Q: What does HSE06-D3(BJ)//r²SCAN+rVV10 with a ωB97M-V cluster correction give for the reaction Br* + H* → HBr(g) (recombinative desorption) at two neighbouring rebonded atoms at a step's foot (Si-Br and Si-H) on otherwise Cl-covered Si(001)-2×1 with rebonded SB steps (4.73 nm² cell) (remark: r2SCAN+rVV10 missed its lab check on barriers; the saddle may be that of another motion)?
A: The activation energy E_a is 2.95 eV and the ΔE‡_rev (adsorbed products) is 0.06 eV.

Task: estimate the HSE06-D3(BJ)//r²SCAN+rVV10 with a ωB97M-V cluster correction result for the reaction O-SiH(NMe2)2* + NH2 → O-SiH(NMe2)(NMeCH2)* + NH3 (hydrogen abstraction by a radical; following O-H* + SiH(NMe2)3 → O-SiH(NMe2)2* + HNMe2; the grafted Si is bonded to one O of the surface) on α-cristobalite SiO₂(101) with a single-silanol density of 4.9 nm⁻² (1.63 nm² supercell) (remark: not checked against measurements; depends by tenths of an eV on whether the radical is hydrogen-bonded; depends on whether the radical takes a hydrogen bond).
Answer: reaction barrier with respect to the adsorbed initial state 0.44 eV, ΔE_TS (vs. separated reactants) 0.22 eV, ΔE‡_rev (adsorbed products → TS) 1.06 eV and overall barrier E_b (biggest climb from any state to a downstream state, up to and including desorption) 0.44 eV